[r2SCAN+rVV10] rhodium bromide (RhBr3) in P-31c: ΔEf = -0.6 eV/atom [experiment: RhBr3 (C2/m): formation enthalpy = -50.4 kcal/mol, or -0.546 eV/atom (298 K)]
[r2SCAN+rVV10] MgCdMnTe3 in P3m1: ΔEf = -0.7 eV/atom
[r2SCAN] O11 P2 Re2 in Pnma: ΔEf = -2.0 eV/atom
[r2SCAN+U] strontium aluminum chromium oxide (SrAlCr2O8) in Cm: ΔEf = -2.4 eV/atom